Computed values

Calculations on Ir1 P2 Sc6 (P-62m, No. 189) with r2SCAN meta-GGA yield a Js of 0.24 T and a Fermi-level spin polarization of 42 %.

With r2SCAN meta-GGA, we obtain for Cd1 F8 Na2 Tl1 (Pmmm, No. 47) a Js of 0.076 T and a Fermi-level spin polarization of -99 %.

Calculations on Rb2PaNp3O12 (P1) with r2SCAN meta-GGA yield a Js of 0.066 T.

Calculations on Pd4 Yb3 (R-3, No. 148) with r2SCAN meta-GGA yield a Js of 0.098 T and a Fermi-level spin polarization of -83 %.

Calculations on Cs1 I8 Mn1 Tl2 (P2/m, No. 10) with r2SCAN+U+rVV10 yield a Js of 0.12 T and a Fermi-level spin polarization of 24 %.

Calculations on Ca2 Cu1 F6 (Cmce, No. 64) with r2SCAN+U yield a Js of 0.10 T.

Calculations on In2 Sc2 Sr1 (P4/mbm, No. 127) with r2SCAN meta-GGA yield a Js of 0.073 T and a Fermi-level spin polarization of 29 %.

With r2SCAN+U, we obtain for Al1 O9 Sr3 V2 (P-3m1, No. 164) a Js of 0.070 T and a Fermi-level spin polarization of 100 %.

Calculations on cerous formate (R3m, No. 160) with r2SCAN+U yield a Js of 0.086 T.

With r2SCAN meta-GGA, we obtain for ordered Ba0.5Sr0.125Ca0.375 (Pmn2_1, No. 31) a Js of 0.002 T and a Fermi-level spin polarization of 29 %.

With r2SCAN+rVV10, we obtain for Np1 Se3 Tl3 (P2_1/m, No. 11) a Js of 0.20 T.

Calculations on Co6 Mg1 O16 Zn4 (Cm, No. 8) with r2SCAN+U yield a Js of 0.17 T.